DFT results

crystal & space group & system & theory & remark & result & measured \\
\hline
Ga2SeI4 & I4/mmm, No. 139 & - & LDA & - & harmonic mean of the directional hole effective masses 0.367 m_e & - \\
ordered Mg0.6Zn0.4O & C2/m, No. 12 & (010)-plane biaxial strain: -1.5% & DSH & - & computed Eg^dir 6.672 eV & - \\
GaNiLa2 & Amm2, No. 38 & - & PBEsol+DMFT & - & highest long-lived on-site d-electron moment in the paramagnetic (PM) phase 0.061 Bohr magnetons; largest instantaneous d-shell magnetic moment 1.016 Bohr magnetons; quasiparticle mass enhancement 1.076 & - \\
Nb3W2Al & P4/mmm & on the lattice of V3W2Al & HISS & - & computed band gap Eg 0.0 eV & - \\
Cd4BeSe3Te2 & Imm2, No. 44 & under an applied pressure of 2 GPa & r2SCAN & - & lowest ω_opt(Γ) (< 0 if imaginary) 23.64 cm^-1 & - \\
ScLaO3 & R3c, No. 161 & - & r2SCAN & - & modulus of rigidity (Hill average) 78.44 GPa; polycrystalline Young's modulus (Hill) 197.0 GPa; second-order elastic constant C11 300.2 GPa; second-order elastic constant C12 134.5 GPa; second-order elastic constant C13 74.58 GPa & - \\
GaInCu2Te4 & I-42m, No. 121 & - & PET-MAD-S 1.6 (machine-learned potential) & - & B0 50 GPa & - \\
AlBN2 & R3m & -1.5% uniaxial strain along [0001] & HSE06 & - & computed Eg^dir 5.277 eV & - \\
AgW3 & Pm-3m, No. 221 & - & HSE06 & - & DOS near EF (about ±0.2 eV) 0.423 states/eV per atom; average band velocity magnitude at EF 7.809 10⁵ m/s & - \\
InMnAgTe3 & P1, No. 1 & (100)-plane biaxial strain: +1.5% & r2SCAN & - & net magnetization 0.0 μB/atom & - \\
Zr4C3P & Pm-3m, No. 221 & - & LAK & - & formation energy per atom -0.9 eV per atom & - \\
PbZn3TeSeS2 & Pm & - & r2SCAN & - & electron band mass 0.35 m_e & - \\
TiMgCs2Te4 & I-42m, No. 121 & - & DD-r2SCANH & - & computed Eg^dir 2.777 eV & - \\
LaCeIr2Ga6 & Amm2 & - & PBEsol & - & lowest ω_opt(Γ) (< 0 if imaginary) 47.09 cm^-1 & - \\
Cd7S3SeTe3 & R3m, No. 160 & - & HSE06 & - & electron band mass 0.13 m_e & - \\
Mn4Ru2Al3Ga3 & I4/mmm & - & PET-OMat-S (machine-learned potential) & - & volume per atom 13 A^3/atom & - \\
SnZnCu2S2Te2 & Fmm2, No. 42 & - & PBEsol & - & elastic Debye temperature θD 242.9 K & - \\
In2Ba6ON & Fm-3m, No. 225 & - & r2SCAN & doubtful: the cell and its end members may not have kept one structure & ΔE_mix vs. Pm-3m Ba3InO and Pm-3m Ba3InN -23.96 meV per atom & - \\
Sc2ZnAl3 & R-3m & - & r2SCAN & - & computed band gap Eg 0.0 eV & - \\
CuNb2Sb3 & P-4m2 & - & PET-OMAD-S (machine-learned potential) & - & second-order elastic constant C44 77.64 GPa; Poisson's ratio νH in the Hill approximation 0.266; polycrystalline longitudinal sound velocity 4.978 km/s; polycrystalline shear wave velocity 2.812 km/s; elastic Debye temperature θD 347.2 K & - \\
CoHf5 & P4/mmm, No. 123 & - & r2SCAN+rVV10 & - & DOS near EF (about ±0.2 eV) 1.005 states/eV per atom & - \\
ordered SnSe0.8Te0.2 & I4/mmm, No. 139 & using the Pb5Se4Te cell parameters & BEEF-vdW & - & computed band gap Eg 0.0 eV & unstrained SnSe0.8Te0.2 (alloy, Pnma): optical gap = 0.6 eV (298 K, Te content approximately 20%, near solubility limit) \\
LaAlF6 & R-3 & - & r2SCAN0 & - & computed band gap Eg 10.6 eV & - \\
ordered Sc0.5Al0.5N & P3m1, No. 156 & under an applied pressure of 7.5 GPa & PBEsol & - & volume per atom 12 A^3/atom & - \\
Pt2PdSrO6 & Cmmm, No. 65 & - & SCAN & doubtful: it includes the strain energy of another functional's geometry & formation energy per atom -1.3 eV per atom & - \\
Cd3Zn2Se2Te3 & Imm2 & -2% biaxial strain in the (010) plane & HSE06 & - & computed band gap Eg 1.4 eV & - \\
MoNbW8 & P-1, No. 2 & (001)-plane biaxial strain: -1.5% & LDA & doubtful & DOS near EF (about ±0.2 eV) 0.468 states/eV per atom & - \\
In2Ni6N & Fm-3m, No. 225 & - & PET-OMAD-S (machine-learned potential) & - & lowest ω_opt(Γ) (< 0 if imaginary) 89.20 cm^-1 & - \\
ZrCu2Se3 & C2/m, No. 12 & - & r2SCAN & - & average distance from the Zr site to its 9 nearest neighbors 2.800 Å & - \\
Zn6Te5O & Pm, No. 6 & - & r2SCAN & - & lowest ω_opt(Γ) (< 0 if imaginary) -182.2 cm^-1 & - \\
PtCoNi2Si2 & P4mm & - & MVS & - & DOS near EF (about ±0.2 eV) 0.559 states/eV per atom & - \\
SrAs2Se3S & P1 & - & HSE06 & - & computed band gap Eg 1.8 eV & - \\